Simulation summary

compound & space group & system & theory & remark & result \\
\hline
a shorted capacitor of polar (Pca21) Hf0.5Zr0.5O2 (001) between RuAl(110) electrodes & - & 8 cation planes thick, ordered alloy, CsCl-type RuAl strained to fit the film, abrupt single-domain model, polarization counted from cubic fluorite, with 1/2 O added for each outermost cation at its top interface & LDA on r²SCAN+rVV10 geometries & not checked against measurements & difference in electron barrier height averaged over both contacts (upward minus downward polarisation) -0.02 eV; energy difference between the two polarisation directions (upward minus downward) -0.25 J m⁻² \\
gaseous AlH2(SiMe3) & - & name: dihydrido(trimethylsilyl)aluminium & binary-encounter-Bethe (BEB) theory on G0W0 levels//ωB97X-D3(BJ) & this method missed its lab check & maximum total electron-impact ionization cross section 17.8 Å² \\
Si₂H₆ adsorbed on hydroxylated β-Ga₂O₃(010) with 5.8 terminal OH and 5.8 bridging OH per nm² & - & intact molecule, surface coverage 0.73 nm^-2 & rev-vdW-DF2//r²SCAN+rVV10 & not checked against measurements & Ead (negative values indicate attraction to the surface) -0.41 eV \\
HfZrO₄ (HZO) & Pc, monoclinic & Mg_Hf-W_Hf complex, polar orthorhombic phase, Hf and Zr in alternate (001) planes, charge -2, spin 1, about C1 symmetry, nucleus: Zr with 7 O at 2.03 to 2.26 Å, 3.4 Å from the atom with the most spin & PBEsol on HSE06 geometries & - & ∫(ρ↑ − ρ↓) dV over the atom's Voronoi cell 0.012 electrons \\
α-quartz SiO2 & P3221 & S on O's site next to Zr on Si's site, net spin 0 μB at charge +2 and 1 μB at charge +1, in a metastable form at charge +1 & HSE06 & it has rearranged away from the named sites & E(2+/1+) - E_VBM 1.55 eV; E_CBM - E(2+/1+) 6.27 eV \\
elementary step P(CH₃)₂* → PCH₃* + CH₃* over Al/Cu-terminated CuAl₂(101) (θ phase) & - & - & harmonic transition-state theory on r²SCAN+rVV10//rev-vdW-DF2 & the same calculation in rev-vdW-DF2 missed its lab check on barriers; the surface itself rearranges & log10 of the forward rate coefficient in s⁻¹ at 200 °C -4.7; log10 of the forward rate coefficient in s⁻¹ at 300 °C -1.7; log10 of the forward rate coefficient in s⁻¹ at 400 °C 0.4; log10 of the reverse rate constant in s⁻¹ at 300 °C, per site at unit coverages -2.8 \\
substitutional Ru on the Ti site at the coherent C54 TiSi₂(001)/O-terminated α-quartz SiO₂(0001) interface & - & one solute in every 0.59 nm², 1:1 surface cells coincident, 0.1° twist, SiO₂ lattice strained by -2.9% and -3.4%, axes ordered from a (shortest) to c (longest) & RPBE & the same calculation in r2SCAN missed its lab check; an idealized interface, with no sites tried inside the SiO2; the conductor would break within itself first; the fracture surfaces are metastable; the bare oxygen-rich face may have a lower form & Rice-Wang change in cleavage work per impurity atom (negative when embrittling), impurity left on the TiSi₂ side of the cleaved interface -0.35 eV \\
GaN(0001), with OH on three in four of the top Ga atoms and H2O on the rest & - & surface Ga atom (bonded to 3 N, and to Cl of the adsorbate; 1.9 Å below the adsorbate-free surface's top heavy atom) beside reacted SiMe3Cl (split into C3H10OSi (with OH from the slab, with no bond to the surface) and Cl (on Ga)), coverage 0.95 per nm² & HSE06 ΔSCF on r²SCAN+rVV10 geometries & its lab check passed, but had no case like this; the slab has an unscreened polarization field; the surface is metastable, as it has a lower form; the slab's own field lowers the top's lines by roughly 0.2 eV against the substrate's; its calibration, in a metal, may not carry over; other products may be lower & Ga 2p3/2 BE (vs. E_vac of the adsorbate-free surface, one-point calibration to experiment) 1122.46 eV \\
polar orthorhombic (Pca21) HfO2 with Ca on 6.25% of the cation sites and compensating vacancies on 3.12% of the O sites & - & (111) film at 0% biaxial strain, one quasi-random Hf30Ca2O62 cell, uniform polarization reversal with oxygen crossing the cation planes, through Pbcm & HSE06 on r²SCAN+rVV10 geometries & - & calculated energy gap (at the transition state) 4.92 eV \\
SiH₃SiHSiH₃ adsorbed on Ni-terminated δ-Ni₂Si(100) (axes b < a < c) precovered with 5.7 CO per nm² & - & periodic surface cell of 1.05 square nanometres & rev-vdW-DF2 & the layer rearranges into a higher form than its reference, and a lower one may exist; an adsorbate has partly split & Bader net charge Q_ads 0.48 e; ΔΦ (after minus before adsorption) -0.32 eV; highest-frequency harmonic mode of the adsorbate 2204 1/cm \\
InF₃(011̄2) & - & ligand transfer F* + B(CH3)3 → CH3* + BF(CH3)2, which hands CH3 to a top In atom (originally bonded to 6 F), in-plane supercell area: 1.17 nm2 & transition-state theory on ωB97M-V//r²SCAN+rVV10 & r2SCAN+rVV10 missed its lab check on barriers; the products lie above the transition state & log10 of the surface reaction rate constant in s⁻¹ at 150 °C, from the adsorbed state 11.6; log10 of the surface reaction rate constant in s⁻¹ at 250 °C, from the adsorbed state 11.9; log10 of the surface reaction rate constant in s⁻¹ at 350 °C, from the adsorbed state 12.1 \\
h-BN (monolayer, free-standing), defect: Ru_B & - & - & r²SCAN+rVV10 with spin–orbit coupling & the conduction band edge is a weakly bound state; such values missed their lab check & E_CBM - E(1+/0) 4.98 eV; E_CBM - E(0/1−) 1.64 eV \\